NO/hydroxylated m-HfO2(001), bridging OH density 7.6 nm⁻² (molecular adsorption, coverage 0.95 nm⁻²) was studied in rev-vdW-DF2//r2SCAN+rVV10 (remark: not checked against measurements), where its E_ads (negative for stable adsorption) equals -0.45 eV. Within optB88-vdW//rev-vdW-DF2, NO adsorbed on the Rh(111) surface precovered with 3.0 × 10^14 PF3/cm² (periodic surface cell of 1.01 square nanometres) (remark: the same calculation in rev-vdW-DF2 missed its lab check on clean surfaces) is found to have an adsorption energy (negative values indicate binding) of -2.60 eV and an adsorption energy penalty vs. the clean surface (positive = weaker binding) of 0.00 eV. N2 adsorbed on the Ir(111) surface precovered with 2.9 × 10^14 PF3/cm² (periodic surface cell of 1.03 square nanometres) was studied in r2SCAN+rVV10//rev-vdW-DF2 (remark: the same calculation in rev-vdW-DF2 missed its lab check on clean surfaces), where its adsorption energy (negative values indicate binding) equals -0.75 eV and its adsorption energy penalty vs. the clean surface (positive = weaker binding) equals 0.02 eV. adsorbed CO on Mo(321) with preadsorbed O at 18.9 atoms/nm² (periodic surface cell of 1.11 square nanometres) was studied in rev-vdW-DF2 (remark: this method missed its lab check on clean surfaces; the surface itself rearranges; the layer rearranges into a higher form than its reference, and a lower one may exist; an adsorbed state may be short-lived; the layer has a lower arrangement that the search missed; may include a further rebuilding of the surface), where its adsorption energy (negative values indicate binding) equals -0.90 eV and its adsorption energy penalty vs. the clean surface (positive = weaker binding) equals 1.32 eV. CH3OH adsorbed on the Ru(0001) surface precovered with 2.0 × 10^14 CH2CHCHCH2/cm² (periodic surface cell of 1.02 square nanometres) was studied in optB88-vdW//rev-vdW-DF2 (remark: the same calculation in rev-vdW-DF2 missed its lab check on clean surfaces), where its adsorption energy (negative values indicate binding) equals -0.62 eV. Within RPBE-D3//r2SCAN+rVV10, Sn(NMe2)4 adsorbed on GaN(0001), with OH on three in four of the top Ga atoms and H2O on the rest (molecular adsorption, coverage 0.95 nm⁻²) (remark: not checked against measurements; the slab has an unscreened polarization field; the surface is metastable, as it has a lower form) is found to have an E_ads (negative for stable adsorption) of -0.89 eV. SiH2I2 adsorbed on Ru/Si-terminated CsCl-type RuSi(110) precovered with 7.2 Cl per nm² (0.97 nm² cell) was studied in rev-vdW-DF2 (remark: this method missed its lab check on clean surfaces; the layer rearranges into a higher form than its reference, and a lower one may exist; an adsorbed state may be short-lived), where its adsorption energy (negative values indicate binding) equals -0.74 eV. Ta(NtBu)(NEt2)3 adsorbed on bare rutile TiO2(110) (molecular adsorption, coverage 0.65 nm⁻²) was studied in ωB97M-V//r2SCAN+rVV10 (remark: not checked against measurements; depends on the slab's thickness; at best metastable, as a reacted form is lower in r2SCAN+rVV10), where its E_ads (negative for stable adsorption) equals -1.57 eV. Al(CH2CHCH2)(C2H5)2 adsorbed on Al-terminated NiAl(100) was studied in r2SCAN+rVV10//rev-vdW-DF2 (remark: the same calculation in rev-vdW-DF2 missed its lab check; some starts fell apart, so it may be short-lived), where its adsorption energy (negative values indicate binding) equals -2.91 eV and its formation energy w.r.t. Al(s) + CH4(g) + H2(g) equals 3.87 eV. Within RPBE-D3//r2SCAN+rVV10, TaCl5 adsorbed on hydroxylated wurtzite ZnO(10-10), with 3.0 terminal OH, 3.0 bridging OH and 3.0 H2O per nm² (molecular adsorption, coverage 0.75 nm⁻²) (remark: not checked against measurements; a bond of the surface opens) is found to have an E_ads (negative for stable adsorption) of -2.16 eV. SiH3Cl adsorbed on Si-terminated tetragonal WSi2(112) precovered with 9.6 CO per nm² (periodic surface cell of 1.24 square nanometres) was studied in r2SCAN+rVV10//rev-vdW-DF2 (remark: the same calculation in rev-vdW-DF2 missed its lab check on clean surfaces; the surface itself rearranges; the layer rearranges into a lower form than its reference; an adsorbed state may be short-lived; the layer has a lower arrangement that the search missed; the search may have missed a lower arrangement of the layer; may include a further rebuilding of the surface; the layer is metastable), where its adsorption energy (negative values indicate binding) equals -0.40 eV and its adsorption energy penalty vs. the clean surface (positive = weaker binding) equals -0.05 eV.